Relaxed structures from a DFT study of Ge on Si's site next to Sn on Si's site in SiO2 (P3221)

They can include metastable forms and reference structures, such as a clean host or a free molecule. Learned potentials proposed many of the starting structures, and made any amorphous part.

A periodic cell (GeO96Si46Sn, charge -2), relaxed in HSE06:
144
Lattice="-12.2981 4.2602 0 -2.4596 -12.7805 0 7.3788 4.2602 10.8321" pbc="T T T"
Si -6.037 -10.525 0.041
Si -8.566 -6.289 0.065
O -2.2 -5.988 0.603
O -9.545 -1.86 0.636
O -12.019 2.447 0.635
O -4.586 -10.306 0.665
O -7.088 -6.013 0.657
O -4.629 -1.81 0.656
O -7.097 2.559 0.655
O -4.631 -6.748 1.121
O -2.168 -2.577 1.1
O -7.081 -2.534 1.135
O -12.028 -2.441 1.151
O -9.532 1.732 1.157
O -4.626 1.839 1.201
O -2.069 -11.052 1.282
O -9.523 -6.74 1.263
O -11.825 -5.337 1.32
Si -3.521 -10.801 1.798
Si -6.068 -6.512 1.798
Si -1.199 -6.51 1.757
Si -8.526 -2.29 1.804
Si -3.593 -2.301 1.794
Si -10.987 1.998 1.785
Si -6.093 2.081 1.812
Si -10.894 -6.347 2.069
O -1.713 -7.868 2.42
O -6.602 0.692 2.45
O -6.573 -7.889 2.459
O -11.535 -7.79 2.479
O -4.095 -3.661 2.497
O -8.994 -3.649 2.524
O -11.485 0.619 2.457
O -1.687 0.626 2.46
O -1.111 -5.38 2.919
O -3.513 -1.163 2.931
O -8.45 -1.114 2.906
O 1.379 -1.117 2.917
O -3.579 -9.666 2.979
O -5.985 -5.396 2.96
O -6.034 3.199 2.981
O -10.488 -5.635 3.474
Si -7.509 -8.484 3.631
Si -2.613 -8.535 3.565
Si -5.055 -4.275 3.642
Si -0.145 -4.282 3.582
Si -7.53 0.023 3.581
Si -2.605 -0.009 3.598
Si -10.015 4.302 3.575
Si -9.757 -4.259 3.812
O -3.519 -7.37 4.211
O -1.062 -3.13 4.23
O -8.356 -7.309 4.322
O -5.991 -3.125 4.259
O -8.478 1.132 4.257
O -3.562 1.095 4.276
O 1.319 1.106 4.304
O -10.778 -3.153 4.378
O -1.662 -9.135 4.732
O 0.771 -4.929 4.74
O -6.58 -0.619 4.706
O -9.086 3.641 4.727
O -4.171 -4.93 4.821
O -1.697 -0.649 4.771
O -4.123 3.605 4.753
O -8.693 -4.702 4.945
Si -3.606 -6.316 5.419
Si -6.097 -1.988 5.406
Si -1.187 -2.034 5.405
Si -3.65 2.223 5.423
Si -8.571 2.277 5.39
Si 1.281 2.27 5.409
Si -8.408 -6.195 5.494
Si 1.347 -6.243 5.472
O -4.645 -1.73 6.044
O -7.126 2.555 6.045
O -2.16 -6.036 6.072
O 0.245 -1.767 6.088
O -2.217 2.463 6.115
O 2.731 2.497 6.064
O -6.963 -6.092 6.17
O -9.545 -1.64 6.154
O -4.557 -6.968 6.539
O -2.212 -2.585 6.512
O 2.711 -2.483 6.538
O -7.14 -2.445 6.529
O -4.696 1.735 6.547
O 0.301 -6.745 6.593
O 0.272 1.822 6.585
O -7.068 6.126 6.566
Si -1.151 -6.511 7.236
Si -3.661 -2.326 7.186
Si 1.281 -2.237 7.227
Si -6.151 1.97 7.196
Si 3.763 2.035 7.207
Si -5.981 -6.75 7.263
Si -8.534 -2.231 7.302
Si -1.171 2.027 7.258
O -4.156 4.615 7.73
O 3.088 -7.864 7.81
O -4.219 -3.704 7.759
O -6.739 0.592 7.752
O -1.648 -7.895 7.89
O 0.763 -3.595 7.91
O -1.628 0.641 7.929
O 3.286 0.633 7.852
O -3.477 -1.166 8.297
O -1.071 -5.391 8.391
O 1.382 -1.089 8.354
O -6.059 3.021 8.42
O 3.771 3.133 8.383
O -1.089 3.163 8.402
O 3.786 -5.385 8.467
O -5.843 -5.865 8.557
Si 2.279 -8.525 9.029
Ge -5.35 -4.232 9.04
Si -2.595 -0.047 9.024
Si 2.318 0.045 9.003
Si -7.597 0.077 9.047
Si -5.06 4.153 8.984
Si -0.141 -4.265 9.067
Si -0.14 4.293 9.052
O -6.818 -3.394 9.183
O 3.716 -2.97 9.528
O 1.369 1.199 9.608
O -5.947 5.338 9.619
O -3.565 1.066 9.667
O -1.041 5.449 9.687
O 1.351 -7.427 9.755
O -1.092 -3.173 9.761
O 5.654 3.547 10.143
O -4.09 3.576 10.134
O 0.832 -4.899 10.179
O -1.679 -0.67 10.189
O 3.197 -0.538 10.221
O 0.779 3.654 10.219
O -4.188 -4.807 10.278
O -6.679 -0.282 10.272
Sn -5.643 -1.979 10.665
Si 3.727 -1.96 10.78
Si -3.625 2.194 10.816
Si 6.23 2.198 10.78
Si 1.301 2.258 10.822
Si -1.184 6.589 10.83

A periodic cell (GeO96Si46Sn), relaxed in HSE06:
144
Lattice="-12.2981 4.2602 0 -2.4596 -12.7805 0 7.3788 4.2602 10.8321" pbc="T T T"
Si -8.525 -6.279 0.018
Si -11.038 -2.056 0.007
Ge -13.514 -6.06 0.066
Si -8.494 2.206 0.073
O -4.557 -10.233 0.616
O -11.866 -5.969 0.565
O -2.204 -6.002 0.641
O -9.584 -1.804 0.648
O -4.631 -1.783 0.64
O -11.964 2.431 0.614
O -7.006 2.367 0.646
O -7.074 -6.007 0.654
O -7.1 -2.501 1.14
O -2.157 -2.52 1.128
O -9.501 -6.783 1.202
O -4.634 -6.763 1.154
O -12.056 -2.525 1.168
O -9.502 1.66 1.21
O -4.529 1.734 1.166
O -2.125 -10.898 1.414
Si -10.97 -6.512 1.801
Si -6.078 -6.511 1.817
Si -1.214 -6.522 1.806
Si -8.55 -2.265 1.794
Si -3.607 -2.271 1.79
Si -5.992 1.919 1.807
Si -10.973 1.95 1.801
Si -3.657 -10.705 1.87
O -11.565 -7.862 2.433
O -11.511 0.581 2.446
O -1.742 0.673 2.419
O -6.603 -7.888 2.464
O -1.76 -7.89 2.461
O -9.042 -3.644 2.459
O -4.126 -3.634 2.473
O -6.51 0.546 2.466
O 1.375 -1.156 2.928
O -8.472 -1.129 2.936
O -3.525 -1.148 2.947
O -5.961 3.054 2.945
O -3.691 -9.597 3.04
O -10.924 -5.392 2.962
O -5.997 -5.387 2.971
O -1.106 -5.41 2.973
Si -7.54 -8.554 3.595
Si -2.672 -8.505 3.647
Si -9.97 -4.273 3.614
Si -5.068 -4.25 3.629
Si -0.145 -4.287 3.611
Si -7.524 -0.008 3.592
Si -2.614 0.007 3.594
Si -10.016 4.26 3.59
O -8.56 -7.464 4.199
O -1.05 -3.119 4.246
O -8.449 1.16 4.201
O -3.57 -7.36 4.321
O -10.882 -3.138 4.293
O -6.004 -3.112 4.281
O -3.558 1.108 4.291
O 1.337 1.106 4.275
O -9.027 -4.93 4.742
O -1.594 -0.59 4.689
O -9.065 3.639 4.736
O -1.71 -9.167 4.759
O -4.153 -4.874 4.799
O 0.791 -4.907 4.768
O -6.644 -0.621 4.791
O -4.152 3.622 4.769
Si -8.567 -6.342 5.356
Si 1.326 -6.269 5.439
Si -6.065 -1.974 5.425
Si -1.083 -1.957 5.362
Si -3.639 2.247 5.432
Si 1.269 2.24 5.419
Si -8.531 2.265 5.375
Si -3.636 -6.239 5.472
O -7.073 -6.208 5.932
O -4.591 -1.671 6.002
O 0.368 -1.736 6.015
O -7.076 2.52 6.014
O -2.173 -6.005 6.097
O -9.524 -1.749 6.1
O -2.192 2.498 6.089
O 2.725 2.488 6.062
O -2.092 -2.381 6.534
O -7.103 5.998 6.543
O 0.3 -6.763 6.582
O -4.631 -6.745 6.645
O -7.038 -2.458 6.624
O 2.785 -2.505 6.552
O -4.649 1.749 6.587
O 0.266 1.755 6.585
Si -3.57 -2.221 7.127
Si -6.158 -6.696 7.163
Si -1.149 -6.514 7.234
Si 1.335 -2.244 7.205
Si -6.119 1.984 7.195
Si -1.181 2.003 7.244
Si 3.755 2.008 7.207
Si -8.506 -2.228 7.261
O -4.033 -3.682 7.598
O -6.679 0.603 7.798
O -4.185 4.665 7.753
O -1.676 -7.891 7.88
O -9 -3.631 7.87
O 0.788 -3.611 7.858
O -1.707 0.627 7.895
O 3.252 0.64 7.885
O 3.864 3.143 8.345
O -6.322 -5.663 8.382
O -1.059 -5.395 8.389
O 3.813 -5.379 8.44
O -3.547 -1.19 8.374
O 1.395 -1.123 8.364
O -6.087 3.046 8.409
O -1.091 3.131 8.394
Si 2.362 -8.532 9.015
Sn -5.181 -4.276 9.003
Si -0.121 -4.256 9.026
Si -2.63 -0.04 9.038
Si 2.292 0.034 9.029
Si -7.611 0.105 9.018
Si -5.099 4.171 8.997
Si -0.16 4.277 9.035
O 3.732 -2.981 9.573
O -6.355 -2.89 9.581
O 1.339 1.183 9.632
O -5.988 5.347 9.64
O 1.442 -7.39 9.676
O -1.063 -3.14 9.697
O -3.591 1.065 9.701
O -1.101 5.429 9.662
O 0.82 -4.893 10.171
O -1.686 -0.655 10.19
O 3.184 -0.544 10.245
O -4.157 3.574 10.16
O 5.746 3.591 10.159
O 0.767 3.665 10.208
O -6.691 -0.286 10.294
O -4.058 -4.858 10.434
Si 1.363 -6.261 10.82
Si 3.717 -1.95 10.822
Si 6.248 2.205 10.802
Si 1.288 2.271 10.824

A periodic cell (GeO96Si46Sn), relaxed in HSE06:
144
Lattice="-12.2981 4.2602 0 -2.4596 -12.7805 0 7.3788 4.2602 10.8321" pbc="T T T"
Si -8.457 -6.295 0.038
Sn -13.411 -6.11 0.029
Si -11.018 -2.074 0.009
Si -8.524 2.253 0.023
O -4.561 -10.278 0.645
O -6.988 -6.013 0.628
O -2.18 -6.01 0.597
O -11.632 -5.86 0.649
O -11.994 2.468 0.641
O -7.057 2.466 0.642
O -9.578 -1.802 0.673
O -4.635 -1.781 0.65
O -7.095 -2.503 1.137
O -2.172 -2.501 1.146
O -4.578 -6.761 1.182
O -12.043 -2.558 1.155
O -9.528 1.722 1.169
O -4.577 1.792 1.158
O -9.353 -6.826 1.278
O -2.167 -11.077 1.455
Si -6.034 -6.522 1.824
Si -1.205 -6.54 1.771
Si -8.534 -2.262 1.811
Si -3.627 -2.286 1.805
Si -10.987 1.977 1.8
Si -6.039 1.996 1.797
Si -3.677 -10.776 1.905
Si -10.821 -6.525 1.871
O -11.537 -7.868 2.398
O -1.744 -7.927 2.406
O -11.508 0.599 2.446
O -6.546 0.613 2.444
O -6.567 -7.901 2.459
O -4.125 -3.669 2.462
O -9.013 -3.642 2.482
O -1.823 0.637 2.472
O -1.1 -5.424 2.935
O 1.379 -1.138 2.934
O -5.989 3.12 2.95
O -3.664 -9.631 3.045
O -5.988 -5.412 2.993
O -3.583 -1.193 2.993
O -8.441 -1.124 2.951
O -10.778 -5.481 3.098
Si -7.514 -8.528 3.606
Si -2.646 -8.52 3.615
Si -5.058 -4.268 3.637
Si -0.153 -4.295 3.59
Si -7.495 0.007 3.598
Si -2.68 -0.037 3.648
Si -9.999 4.28 3.567
Si -9.891 -4.272 3.676
O -8.463 -7.395 4.244
O -1.068 -3.142 4.241
O -8.425 1.154 4.24
O -3.521 -7.341 4.258
O -10.855 -3.153 4.307
O -5.986 -3.12 4.279
O -3.617 1.069 4.341
O 1.366 1.135 4.253
O -1.685 -9.151 4.746
O 0.774 -4.925 4.748
O -1.666 -0.638 4.747
O -9.05 3.661 4.71
O -8.919 -4.855 4.821
O -4.144 -4.882 4.817
O -6.563 -0.614 4.755
O -4.13 3.611 4.764
Si -8.5 -6.29 5.418
Si -3.602 -6.259 5.445
Si 1.323 -6.27 5.436
Si -6.056 -1.984 5.424
Si -1.119 -2.007 5.386
Si -8.52 2.299 5.371
Si 1.287 2.253 5.41
Si -3.647 2.237 5.452
O -7.032 -6.142 6.049
O 0.335 -1.754 6.024
O -7.067 2.611 5.994
O -2.149 -6.009 6.088
O -9.542 -1.713 6.105
O -4.601 -1.747 6.076
O -2.193 2.461 6.1
O 2.736 2.495 6.068
O 2.787 -2.455 6.547
O -4.583 -6.838 6.592
O 0.308 -6.777 6.58
O -2.11 -2.485 6.559
O -7.078 -2.443 6.583
O -4.66 1.785 6.62
O 0.274 1.758 6.565
O -7.084 6.028 6.556
Si -6.06 -6.684 7.209
Si -1.137 -6.517 7.235
Si -3.572 -2.296 7.191
Si 1.333 -2.226 7.202
Si -6.14 2.046 7.183
Si -1.166 1.982 7.248
Si 3.766 2.014 7.212
Si -8.523 -2.22 7.252
O -4.027 -3.756 7.708
O -6.771 0.668 7.716
O -4.149 4.709 7.814
O -1.669 -7.892 7.88
O -9.028 -3.616 7.871
O 0.813 -3.604 7.855
O -1.666 0.598 7.909
O 3.268 0.641 7.886
O -6.055 -5.638 8.43
O -1.03 -5.397 8.388
O 3.817 -5.384 8.444
O -3.505 -1.232 8.412
O 1.387 -1.1 8.356
O -6.092 3.088 8.413
O -1.075 3.118 8.393
O 3.852 3.146 8.356
Si 2.342 -8.52 9.019
Ge -5.076 -4.33 8.956
Si -0.09 -4.256 9.022
Si 2.297 0.046 9.027
Si -7.652 0.157 8.965
Si -5.089 4.189 9.024
Si -0.154 4.275 9.033
Si -2.584 -0.07 9.06
O -6.163 -3.077 9.398
O 3.675 -2.953 9.546
O 1.347 1.202 9.621
O 1.415 -7.391 9.691
O -1.035 -3.148 9.706
O -3.544 1.051 9.702
O -5.975 5.368 9.666
O -1.092 5.433 9.653
O 0.868 -4.879 10.16
O -1.644 -0.675 10.222
O -6.676 -0.191 10.194
O -4.157 3.555 10.174
O 5.732 3.609 10.162
O 0.767 3.675 10.215
O -4.112 -4.836 10.303
O 3.177 -0.53 10.254
Si 1.358 -6.255 10.83
Si 3.721 -1.94 10.811
Si 6.231 2.23 10.82
Si 1.289 2.277 10.824

A periodic cell (GeO96Si46Sn, charge -1, net moment 1 μB), relaxed in HSE06:
144
Lattice="-12.2981 4.2602 0 -2.4596 -12.7805 0 7.3788 4.2602 10.8321" pbc="T T T"
Si -6.022 -10.519 0.023
Si -11.005 -2.069 0.007
Si -8.539 2.288 0.013
Si -8.51 -6.29 0.054
O -2.18 -6.007 0.602
O -12.001 2.445 0.63
O -7.073 2.513 0.648
O -4.571 -10.289 0.656
O -7.039 -6.01 0.651
O -9.547 -1.837 0.651
O -4.627 -1.799 0.657
O -11.723 -5.438 1.101
O -7.079 -2.528 1.143
O -2.166 -2.548 1.111
O -4.6 -6.751 1.154
O -12.02 -2.474 1.178
O -9.527 1.733 1.167
O -4.599 1.817 1.18
O -9.45 -6.786 1.26
O -2.096 -11.03 1.356
Si -3.573 -10.778 1.842
Si -6.045 -6.512 1.815
Si -1.194 -6.519 1.775
Si -8.523 -2.281 1.81
Si -3.6 -2.291 1.8
Si -10.986 1.992 1.795
Si -6.062 2.043 1.806
Si -10.846 -6.403 2
O -1.706 -7.89 2.432
O -11.549 -7.804 2.422
O -6.57 0.657 2.449
O -6.563 -7.89 2.464
O -4.098 -3.657 2.496
O -9.001 -3.648 2.512
O -11.495 0.619 2.466
O -1.723 0.639 2.465
O -1.118 -5.384 2.929
O -8.439 -1.12 2.928
O 1.378 -1.114 2.916
O -3.615 -9.642 3.007
O -5.98 -5.396 2.978
O -3.529 -1.165 2.951
O -6.011 3.168 2.963
O -10.573 -5.596 3.375
Si -7.513 -8.497 3.619
Si -2.623 -8.525 3.591
Si -5.05 -4.267 3.649
Si -0.158 -4.278 3.592
Si -7.512 0.018 3.589
Si -2.627 -0.007 3.614
Si -10.007 4.305 3.56
Si -9.793 -4.259 3.778
O -3.517 -7.349 4.226
O -1.071 -3.124 4.245
O -8.453 1.146 4.244
O -8.411 -7.333 4.273
O -5.981 -3.117 4.28
O -3.582 1.1 4.289
O 1.342 1.124 4.282
O -10.807 -3.155 4.354
O 0.758 -4.927 4.749
O -6.574 -0.613 4.735
O -9.059 3.658 4.699
O -1.682 -9.141 4.754
O -4.162 -4.908 4.834
O -1.688 -0.632 4.769
O -4.139 3.617 4.768
O -8.755 -4.744 4.916
Si -3.599 -6.294 5.432
Si -6.08 -1.979 5.424
Si -1.162 -2.009 5.405
Si -3.654 2.233 5.432
Si -8.548 2.295 5.373
Si 1.276 2.26 5.417
Si 1.326 -6.253 5.458
Si -8.444 -6.234 5.457
O -7.102 2.582 6.024
O -6.982 -6.147 6.105
O -2.152 -6.024 6.084
O -9.551 -1.665 6.127
O -4.631 -1.726 6.078
O 0.279 -1.749 6.069
O -2.215 2.468 6.112
O 2.722 2.495 6.08
O -2.172 -2.527 6.546
O 2.74 -2.46 6.529
O -4.554 -6.931 6.565
O 0.305 -6.764 6.595
O -7.113 -2.44 6.563
O -4.687 1.744 6.569
O 0.261 1.778 6.575
O -7.077 6.088 6.552
Si -6.011 -6.768 7.224
Si -1.144 -6.517 7.243
Si -3.626 -2.31 7.201
Si 1.305 -2.229 7.216
Si -6.15 1.992 7.188
Si 3.766 2.026 7.21
Si -8.54 -2.214 7.272
Si -1.18 1.999 7.253
O -4.145 -3.733 7.735
O -6.758 0.614 7.732
O 3.196 -7.87 7.846
O -4.15 4.614 7.756
O -1.66 -7.895 7.893
O 0.789 -3.6 7.88
O -1.672 0.614 7.913
O 3.289 0.635 7.872
O -1.052 -5.392 8.393
O -3.506 -1.217 8.392
O 1.393 -1.097 8.361
O -6.074 3.03 8.424
O -1.083 3.132 8.402
O 3.816 3.142 8.369
O -5.952 -5.817 8.498
O 3.789 -5.385 8.456
Si 2.317 -8.523 9.025
Ge -5.22 -4.327 8.985
Si -0.113 -4.259 9.045
Si 2.319 0.042 9.019
Si -7.615 0.1 9.015
Si -5.072 4.15 9.002
Si -0.148 4.276 9.047
Si -2.598 -0.059 9.052
O -6.533 -3.285 9.328
O 3.709 -2.972 9.545
O 1.368 1.196 9.618
O -5.952 5.343 9.628
O 1.391 -7.412 9.727
O -1.057 -3.157 9.733
O -3.561 1.057 9.695
O -1.069 5.433 9.676
O 5.709 3.57 10.14
O 0.852 -4.891 10.168
O -1.655 -0.668 10.206
O 3.2 -0.539 10.238
O -6.672 -0.279 10.23
O -4.116 3.564 10.158
O 0.772 3.656 10.222
O -4.143 -4.826 10.278
Sn -5.778 -1.958 10.741
Si 3.735 -1.956 10.799
Si 6.237 2.202 10.789
Si 1.3 2.262 10.827
